Simulation summary

| Compound | Case | Theory | Remark | Electronic reaction energy [eV] | Reaction free energy with each gas at 1 bar (200 °C) [eV] | Reaction free energy with each gas at 1 bar (300 °C) [eV] | Reaction free energy with each gas at 1 bar (400 °C) [eV] |
|---|---|---|---|---|---|---|---|
| reaction Ru(Me-amd)2(CO)2(g) + 5 O2(g) → Ru(s) + 6 CO2(g) + 4 HCN(g) + 7 H2(g) | Me-amd: N,N'-dimethylacetamidinate | RPBE//rev-vdW-DF2 | this method missed its lab check, putting depositions too far uphill | -13.94 | -22.25 | -23.65 | -25.07 |
| reaction Mo(PhMe)2(g) + 20 CH3CH(CH3)OH(g) → Mo(s) + 20 CH3C(CH3)O(g) + 14 CH4(g) | - | rev-vdW-DF2 | this method missed its lab check, putting depositions too far uphill | -0.44 | -13.21 | -15.46 | -17.71 |
| reaction 1/3 [CuCl]3(g) + 1/2 chd(g) → Cu(s) + 1/2 C6H6(g) + HCl(g) | chd: 1,3-cyclohexadiene | RPBE//rev-vdW-DF2 | this method missed its lab check, putting depositions too far uphill | -0.14 | -0.57 | -0.64 | -0.71 |
| reaction 1/2 [RhCl(CO)2]2(g) + 1/6 SiH4(g) → Rh(s) + 1/6 SiCl2(g) + 2 CO(g) + 2/3 HCl(g) | - | r²SCAN+rVV10//rev-vdW-DF2 | this method missed its lab check, putting depositions too far uphill | 1.83 | 0.25 | -0.05 | -0.35 |
| the reaction Ni(acac)2(g) + 6 NH3(g) → Ni(s) + 6 HCN(g) + 4 CO(g) + 13 H2(g) | acac: acetylacetonate | r²SCAN+rVV10//rev-vdW-DF2 | this method missed its lab check, putting depositions too far uphill | 21.38 | 7.65 | 5.46 | 3.24 |